Calculated properties

According to transition-state theory on optB88-vdW//r2SCAN+rVV10 (no better than guessing on published processes), the initial uptake of tricarbonyl(2,3-dimethylbutadiene)ruthenium with no inhibitor on bare Ru(0001) as against amorphous HfO₂ with 6.7 × 10¹⁴ OH/cm² (10 Pa precursor partial pressure) (remark: r2SCAN+rVV10 missed its lab check on sticking probabilities; first steps on ideal surfaces, not a film's selectivity; one patch of a glass that a learned potential made; this approach missed its lab check on selectivity; uptake on HfO2 may be too low; uptake on Ru(0001) may be too high) has a log10 of the relative uptake rate on Ru(0001) versus HfO₂ at 150 °C of 12.5, a log10 of the relative uptake rate on Ru(0001) versus HfO₂ at 250 °C of 11.1 and a log10 of the relative uptake rate on Ru(0001) versus HfO₂ at 350 °C of 10.1.